| Compound | Symmetry | System | Functional | Remark | Drop in κ_lat at room temperature [%] | Additional thermal resistivity at room temperature [m K/kW] |
|---|---|---|---|---|---|---|
| rutile germania | - | H_i, q = +1, defect density 1×10²⁰ cm⁻³, without phonon-carrier scattering, orientational average | r2SCAN + T-matrix and Boltzmann transport | this method missed its lab check on dopants that give free carriers; the defect's scattering is probably a little low | 8.3 | 1.7 |
| alpha-Ga2O3 | R-3c | Cu on Ga's site, neutral, 2 unpaired electrons, 1e20 defects/cm³, averaged over directions | r2SCAN + T-matrix and Boltzmann transport | this method missed its lab check; leaves out scattering by the defect's spin or reorientation | 1.3 | 0.81 |
| cassiterite (tin dioxide) | - | Cu_i, defect charge +2, spin moment 1 μB, n_def = 1×10²⁰ cm⁻³, scattering by free carriers excluded, direction-averaged | PBEsol (partly with r2SCAN force constants) + T-matrix and Boltzmann transport | the same calculation in r2SCAN missed its lab check on dopants that give free carriers; the defect's scattering is probably a little low; leaves out scattering by the defect's spin or reorientation | 37 | 15 |
| zinc-blende boron phosphide | F-43m | La_B, 1E20 defects/cm3, defect charge +1 e, 1 unpaired e⁻, La relaxed away from the ideal site, free-carrier scattering not included | PBEsol (partly with r2SCAN force constants) + T-matrix and Boltzmann transport | the same calculation in r2SCAN missed its lab check on dopants that give free carriers; leaves out scattering by the defect's spin or reorientation; rough, as its electronic state depends on the k-points; sensitive to a small gap between the defect's levels | 82 | 9.0 |